Computed values

Ni$_6$BBi$_2$ [Fm$\bar{3}$m, no. 225], ε_[110] = -1%, uniaxial by DFT-PBEsol -> electronic density of states near the Fermi level (within about 0.2 eV) 0.885 states/eV per atom, E$_{strain}$ 0.181 meV/atom, axial stress under uniaxial loading (tensile positive) -0.572 GPa
Ti$_2$Cu$_3$Ru [Cmmm, no. 65] by DFT-PBEsol -> electronic density of states near the Fermi level (within about 0.2 eV) 0.895 states/eV per atom, isotropic shear modulus μ (Hill approximation) 58.55 GPa, Young's modulus E in the Hill approximation 157.5 GPa, Poisson's ratio from the Hill-averaged bulk and shear moduli 0.345, speed of sound (longitudinal, polycrystalline) 5.505 km s⁻¹, speed of sound (shear waves, polycrystal) 2.678 km s⁻¹
MnP-type vanadium monosulfide, uniaxial ε_[100] = +1.6%, ε$_⊥$ = 0 by SCAN+rVV10 -> electronic density of states near the Fermi level (within about 0.2 eV) 0.892 states/eV per atom
FeIr$_2$Ge [Fm$\bar{3}$m, no. 225] by LDA (VWN) -> electronic density of states near the Fermi level (within about 0.2 eV) 1.472 states/eV per atom, ⟨v$_F$⟩ 1.956 10⁵ m/s, spin polarization around the Fermi energy -66.48 %, maximum site-projected spin moment 2.836 Bohr magnetons
Zr2IrAu [Pmc21] by DFT-r2SCAN -> electronic density of states near the Fermi level (within about 0.2 eV) 0.572 states/eV per atom
Nb$_2$MnFeIr$_2$Al$_2$ [P$\bar{4}$m2, no. 115] by DFT-HSE06 (remark: doubtful: the cell isn't fully relaxed) -> electronic density of states near the Fermi level (within about 0.2 eV) 0.200 states/eV per atom, spin polarization around the Fermi energy 35.75 %, maximum site-projected spin moment 2.280 Bohr magnetons
W$_2$Ru$_3$Ni [Cm, no. 8] by DFT-r2SCAN -> electronic density of states near the Fermi level (within about 0.2 eV) 1.013 states/eV per atom
Ta$_2$W$_3$N$_5$ [Amm2, no. 38] by DFT-PBEsol -> electronic density of states near the Fermi level (within about 0.2 eV) 0.378 states/eV per atom